Calculated properties

1. cubic HfPtCuIn [F-43m, No. 216]: GGA-PBEsol lowest optical-branch frequency at the BZ center (negative for an imaginary mode) 96.49 1/cm
2. orthorhombic SrY$_{2}$Te$_{4}$ [Cmcm, No. 63], selenium-for-tellurium substitution (next to 4 Y), substituted fraction x = 1/16: HSE computed maximum gap around the Fermi energy 1.177 eV, computed E$_{gap}$ (HOMO-LUMO) 1.177 eV
3. orthorhombic Ba$_{5}$Ca [Amm2, No. 38], neutral calcium vacancy, 36-atom simulation cell, Ca-rich chemical potentials: r²SCAN formation enthalpy 1.0 eV
4. tetragonal MgNi$_{4}$Ag$_{4}$ [I4/mmm, No. 139]: SevenNet-l3i5 (machine-learned potential) V/N 15 Å³/atom
5. triclinic PbSnSTe [P-1, No. 2], neutral tellurium vacancy (next to 2 Pb and 4 Sn), simulation box of 32 atoms: LDA computed maximum gap around the Fermi energy 0.465 eV, computed E$_{gap}$ (HOMO-LUMO) 0.000 eV
6. Hf2TaNbO8 [Cmm2], (100) surface, 10.2 Å film: HSE computed VBM–CBM gap 0.0 eV
7. tetragonal ordered Mg$_{0.2}$Cd$_{0.8}$S [I-4m2, No. 119]: r²SCAN direction-averaged hole mass m$_{h}$ (harmonic mean) 0.467 m0
8. tetragonal CrPt$_{6}$Au [P4/mmm, No. 123], zinc-for-platinum substitution (next to 4 Au and 8 Pt), substituted fraction x = 1/24: r²SCAN+rVV10 substitution energy -1.0 eV
9. trigonal Cs$_{2}$NaMnH$_{6}$ [P-3m1, No. 164], neutral sodium vacancy, 60-atom cell, μ$_{i}$ = μ$_{i}$(pure element): PET-OMat-S (machine-learned potential) formation enthalpy 0.7 eV
10. KLiO [Cmce], (001) surface, 6.4 Å film: HSE VBM depth below vacuum 4.5 eV
11. InGeS$_{3}$, tellurium-for-sulfur substitution in a sheet, with 16.7% tellurium: HSE computed maximum gap around the Fermi energy 2.238 eV, computed E$_{gap}$ (HOMO-LUMO) 2.238 eV
12. orthorhombic Ti$_{2}$Ni$_{2}$GeSi(010) slab [Pmc2$_{1}$, No. 26], 21.1 Å slab: r²SCAN+rVV10 WF 4.0 eV